Simulation summary

* AgAl (Pm), +1.5% biaxial strain parallel to (001): r²SCAN lattice constant a 5.681 Å, lattice constant b 2.979 Å, lattice constant c 7.887 Å, density 6.714 g/cm³, mean distance to the nearest neighbour 2.774 Å, shortest distance from Ag to its first shell of neighbours 2.714 Å
* SiGeN2O (Cc): GGA-PBE (remark: doubtful) hole mass (harmonic mean over directions) 5.601 m_e